| Compound | Space group | Case | Method | Result |
|---|---|---|---|---|
| Mn3Au11 | C2/m | - | DFT (LDA) | density of states within about 0.4 eV of the Fermi level 0.345 states/eV per atom; spin polarisation near the Fermi level -13.84 %; largest spin moment on one atom 3.851 μB |
| TiCuAgF8 | P3m1 | - | DFT-PBEsol | density of states within about 0.4 eV of the Fermi level 0.559 states/eV per atom; spin polarisation near the Fermi level -30.03 %; largest spin moment on one atom 0.388 μB |
| Ta2Nb4As3Bi3 | Cm | -3% isotropic strain within the (100) plane | DFT-r2SCAN | density of states within about 0.4 eV of the Fermi level 0.408 states/eV per atom; energy relative to the unstrained cell 29.24 meV/atom; mean in-plane stress, positive in tension -7.657 GPa |
| GaAl2B2Sb5 | R3m | 40% unlike-species pairs, R3m ordering | DFT-r2SCAN | density of states within about 0.4 eV of the Fermi level 0.043 states/eV per atom; energy relative to the R3m order with 20% unlike pairs 5.723 meV/atom |
| Al2Ru | P4/mmm | - | OFR2 | density of states within about 0.4 eV of the Fermi level 0.395 states/eV per atom |
| ordered Zr0.75Ti0.25Se | Fdd2 | -2.4% isotropic strain within the (100) plane | WC | density of states within about 0.4 eV of the Fermi level 0.514 states/eV per atom |
| Hf8NiCo3 | P4/mmm | - | DFT-PBEsol | density of states within about 0.4 eV of the Fermi level 1.028 states/eV per atom; spin polarisation near the Fermi level -8.30 %; largest spin moment on one atom 0.541 μB |
| Os5Sn2Si | I4/mmm | - | DFT-r2SCAN | density of states within about 0.4 eV of the Fermi level 0.665 states/eV per atom |
| Ag9Al5Zn | R3 | - | r2SCAN+rVV10 | density of states within about 0.4 eV of the Fermi level 0.288 states/eV per atom |
| Sn4SSe6Te | P3m1 | +4.5% [11-20] uniaxial strain | r2SCAN+D3(BJ) | density of states within about 0.4 eV of the Fermi level 0.124 states/eV per atom; energy relative to the unstrained cell 12.27 meV/atom; uniaxial stress, positive in tension 3.282 GPa |
| V4NO | I4_1md | - | DFT-PBEsol | density of states within about 0.4 eV of the Fermi level 0.803 states/eV per atom |
| Ta7Co6 | R-3m | +2% [0001] uniaxial strain | DFT-r2SCAN | density of states within about 0.4 eV of the Fermi level 1.025 states/eV per atom; energy relative to the unstrained cell 5.765 meV/atom; uniaxial stress, positive in tension 6.467 GPa |
| VSn3Se8 | P-3m1 | -1.5% isotropic strain within the (0001) plane | rev-vdW-DF2 | density of states within about 0.4 eV of the Fermi level 0.335 states/eV per atom; spin polarisation near the Fermi level 57.45 %; largest spin moment on one atom 1.392 μB; energy relative to the unstrained cell 3.867 meV/atom; mean in-plane stress, positive in tension -1.672 GPa |
| MnCo3Ga2 | P-3m1 | at 3 GPa | DFT-r2SCAN | density of states within about 0.4 eV of the Fermi level 0.592 states/eV per atom; spin polarisation near the Fermi level 20.64 %; largest spin moment on one atom 3.218 μB |
| HfW4Se10 | P-3m1 | - | MGGAC | density of states within about 0.4 eV of the Fermi level 0.426 states/eV per atom |
| Hf3Ta2CrN6 | P3m1 | - | PBEsol+SOC | density of states within about 0.4 eV of the Fermi level 0.354 states/eV per atom; largest spin moment on one atom 2.030 μB; largest orbital moment on one atom, in size 0.005 μB |